{"formula": "single Mo adatom on Ta-substituted Ru(0001) (Ta in 1/4 of the top layer)", "xc": "r2SCAN+rVV10", "remark": "the added element's arrangement is assumed", "minimum adatom–Ru distance at the TS of the lowest-barrier hop [angstrom]": 2.19, "height above the topmost atom of the clean surface at the saddle point of the lowest-barrier hop [angstrom]": 1.77, "q_Bader at the saddle point of the easiest hop [e]": 0.24, "abs(μ_spin) on the adatom (Hirshfeld, easiest-hop saddle) [Bohr magnetons]": 0.00}